Calculated properties

r2SCAN and r2SCAN+rVV10 gives BaGaSb (space group P3m1) an ωLO,max of 174 cm-1.
r2SCAN and PBEsol+U gives MnGa2Se4 (manganese gallium selenide) (space group I-4, no. 82) an ωLO,max of 270 cm-1.
r2SCAN gives Bi7Ta3O18 (space group P1, no. 1) an ωLO,max of 910 cm-1.
r2SCAN gives rhombohedral AgBiSe2 (space group R-3m) an ωLO,max of 160 cm-1.
r2SCAN and r2SCAN+rVV10 predicts that Ruddlesden-Popper Ba3Zr2S7 (space group I4/mmm, no. 139) has an ωLO,max of 433 cm-1.
r2SCAN predicts that antifluorite Mg2Sn (space group Fm-3m) has an ωLO,max of 233 cm-1.
r2SCAN gives cubic perovskite CsHgF3 an ωLO,max of 412 cm-1.
r2SCAN predicts that Ag2MgGeO4 (space group I-4) has an ωLO,max of 786 cm-1.
r2SCAN+U and HSE06 predicts that Cs2KCoF6 (space group Immm, no. 71) has an ωLO,max of 531 cm-1.
r2SCAN and r2SCAN+rVV10 gives In2Se3 (diindium triselenide) (space group I4_1md, no. 109) an ωLO,max of 255 cm-1.
r2SCAN+U and HSE06 gives mullite-type LaMn2O5 an ωLO,max of 706 cm-1.
r2SCAN predicts that α-sodium azide has an ωLO,max of 2272 cm-1.
r2SCAN gives BaCa6V4O17 (space group R-3m, no. 166) an ωLO,max of 947 cm-1.
r2SCAN gives Sr3SF3 (space group R-3) an ωLO,max of 339 cm-1.
r2SCAN gives SnGe4O9 (space group C2) an ωLO,max of 988 cm-1.
r2SCAN+U and HSE06 gives CoTiTeO6 (space group P-31c, no. 163) an ωLO,max of 753 cm-1.
r2SCAN+U and HSE06 predicts that Zn3V4(PO4)6 (space group P-1, no. 2) has an ωLO,max of 1257 cm-1.
r2SCAN and r2SCAN+rVV10 predicts that MoTeSe (space group R3m) has an ωLO,max of 324 cm-1.
r2SCAN and r2SCAN+rVV10 predicts that Cs2PdI2Cl4 (space group I4/mmm, no. 139) has an ωLO,max of 346 cm-1.
r2SCAN predicts that ScIn(PO4)2 (space group I-4m2, no. 119) has an ωLO,max of 1193 cm-1.
r2SCAN predicts that β-Sr2SiO4 (space group P21/c) has an ωLO,max of 1025 cm-1.
r2SCAN+U and HSE06 predicts that Mn4Ta2O9 (space group P-3c1, no. 165) has an ωLO,max of 770 cm-1.
r2SCAN predicts that YAsP4 (space group P2_1/m, no. 11) has an ωLO,max of 472 cm-1.
r2SCAN+U and HSE06 gives TiF3 (space group C2/c) an ωLO,max of 703 cm-1.